Formula & Symmetry & Method & Remark & Highest phonon at Γ with LO-TO splitting [cm⁻¹] \\
\hline
hcp Zn & P6_3/mmc & vdW-DF2 & it relaxed far from the starting structure; the same as without the splitting, since it has no polar mode & 51.2 \\